{"formula": "single adatom of Ga on a one-layer-thick WS2 sheet", "xc": "PBEsol", "remark": "the same calculation in r2SCAN+rVV10 missed its lab check on metal adatoms", "Eb of the adatom relative to the free atom (negative = bound) [eV]": -1.148}
{"formula": "single Ga atom adsorbed on the Cl-passivated Si(100)-2×1 surface with one Cl per dimer atom", "xc": "r2SCAN+rVV10", "remark": "this method missed its lab check on metal adatoms; may depend on the cell and k-mesh", "Eb of the adatom relative to the free atom (negative = bound) [eV]": -1.669}
{"formula": "lone Co adatom on two epitaxial Mo monolayers strained to the in-plane lattice of the underlying Ru(0001)", "xc": "PBEsol", "remark": "the same calculation in r2SCAN+rVV10 missed its lab check on metal adatoms; functionals disagree on its spin; the added element's arrangement is assumed", "Eb of the adatom relative to the free atom (negative = bound) [eV]": -5.028}
{"formula": "isolated Mo adatom on NH-terminated TiN(111) (1 ML NH on the sites of the next N layer)", "xc": "RPBE", "remark": "the same calculation in r2SCAN+rVV10 missed its lab check on metal adatoms; the adatom is metastable, as it's lower once it enters or rearranges the surface; it has partly or wholly broken a bond of the surface; an idealized termination", "Eb of the adatom relative to the free atom (negative = bound) [eV]": -3.660}
{"formula": "a single O adatom on monolayer 1T-PtSe2", "xc": "PBEsol", "remark": "not checked against measurements", "Eb of the adatom relative to the free atom (negative = bound) [eV]": -3.566}
{"formula": "individual Pd atom on the (100) surface of Mo", "xc": "RPBE", "remark": "the same calculation in r2SCAN+rVV10 missed its lab check on metal adatoms", "Eb of the adatom relative to the free atom (negative = bound) [eV]": -3.902}
{"formula": "individual Ir atom on the (100) surface of Ag", "xc": "RPBE", "remark": "the same calculation in r2SCAN+rVV10 missed its lab check on metal adatoms; functionals disagree on its spin", "Eb of the adatom relative to the free atom (negative = bound) [eV]": -3.267}
{"formula": "single Ag adatom on monolayer WSe2 under 3% of biaxial tension", "xc": "PBEsol", "remark": "the same calculation in r2SCAN+rVV10 missed its lab check on metal adatoms", "Eb of the adatom relative to the free atom (negative = bound) [eV]": -0.721}
{"formula": "single S atom adsorbed on the pristine β-Si3N4(0001) surface", "xc": "r2SCAN+rVV10", "remark": "not checked against measurements; the adatom is metastable, as it's lower once it enters or rearranges the surface; the surface is metastable, as it has a lower form", "Eb of the adatom relative to the free atom (negative = bound) [eV]": -3.749}
{"formula": "individual Os atom on the (0001) surface of Hf", "xc": "r2SCAN+rVV10", "remark": "this method missed its lab check on metal adatoms; the program warned about an electronic state; the slab's magnetism may be an artefact", "Eb of the adatom relative to the free atom (negative = bound) [eV]": -7.814}
{"formula": "isolated W adatom on one Ir layer pseudomorphic with Rh(111)", "xc": "RPBE", "remark": "the same calculation in r2SCAN+rVV10 missed its lab check on metal adatoms; the added element's arrangement is assumed", "Eb of the adatom relative to the free atom (negative = bound) [eV]": -6.318}
{"formula": "single P atom adsorbed on monolayer 1T-SnS2", "xc": "rev-vdW-DF2", "remark": "not checked against measurements", "Eb of the adatom relative to the free atom (negative = bound) [eV]": -1.969}
{"formula": "individual Cr atom on the (100) surface of W", "xc": "PBEsol", "remark": "the same calculation in r2SCAN+rVV10 missed its lab check on metal adatoms; a lower site may have been missed; functionals disagree on its spin", "Eb of the adatom relative to the free atom (negative = bound) [eV]": -4.443}
{"formula": "a single Ag adatom on monolayer h-BN under 3% of biaxial tension", "xc": "rev-vdW-DF2", "remark": "the same calculation in r2SCAN+rVV10 missed its lab check on metal adatoms", "Eb of the adatom relative to the free atom (negative = bound) [eV]": -0.203}
{"formula": "adsorbed W monomer on Ir(111) stretched biaxially by 1.5%", "xc": "RPBE", "remark": "the same calculation in r2SCAN+rVV10 missed its lab check on metal adatoms", "Eb of the adatom relative to the free atom (negative = bound) [eV]": -6.390}
{"formula": "Ti_1 on clean MgO(100)", "xc": "HSE06+D3(BJ)//r2SCAN+rVV10", "remark": "the same calculation in r2SCAN+rVV10 missed its lab check on metal adatoms", "Eb of the adatom relative to the free atom (negative = bound) [eV]": -1.774}
{"formula": "adsorbed Al monomer on Cu(111) stretched biaxially by 3%", "xc": "PBEsol", "remark": "the same calculation in r2SCAN+rVV10 missed its lab check on metal adatoms", "Eb of the adatom relative to the free atom (negative = bound) [eV]": -3.393}
{"formula": "single Mn atom adsorbed on monolayer 1T-ZrS2", "xc": "rev-vdW-DF2", "remark": "the same calculation in r2SCAN+rVV10 missed its lab check on metal adatoms; a closer site of lower spin may have been missed", "Eb of the adatom relative to the free atom (negative = bound) [eV]": -3.066}
{"formula": "individual N atom on the (100) surface of Al", "xc": "r2SCAN+rVV10", "remark": "not checked against measurements", "Eb of the adatom relative to the free atom (negative = bound) [eV]": -5.989}
{"formula": "single Ni atom adsorbed on the pristine β-Mo2N(001) surface", "xc": "rev-vdW-DF2", "remark": "the same calculation in r2SCAN+rVV10 missed its lab check on metal adatoms; the program warned about an electronic state", "Eb of the adatom relative to the free atom (negative = bound) [eV]": -4.359}
{"formula": "single Y atom adsorbed on graphene", "xc": "r2SCAN+rVV10", "remark": "this method missed its lab check on metal adatoms", "Eb of the adatom relative to the free atom (negative = bound) [eV]": -1.730}
{"formula": "individual Pb atom on the (0001) surface of Ti", "xc": "RPBE", "remark": "the same calculation in r2SCAN+rVV10 missed its lab check on metal adatoms", "Eb of the adatom relative to the free atom (negative = bound) [eV]": -3.540}
{"formula": "a single Ir adatom on Au(111) under 1.5% of biaxial tension", "xc": "r2SCAN+rVV10", "remark": "this method missed its lab check on metal adatoms; functionals disagree on its spin", "Eb of the adatom relative to the free atom (negative = bound) [eV]": -3.802}
{"formula": "a single Ni adatom on Ta(110) under 3% of biaxial compression", "xc": "r2SCAN+rVV10", "remark": "this method missed its lab check on metal adatoms", "Eb of the adatom relative to the free atom (negative = bound) [eV]": -4.989}